DFT results

## sodium indium vanadium chloride (Na₂InVCl₆) [P1]
r²SCAN+U+rVV10 results
average volume per atom: 25 Å3/atom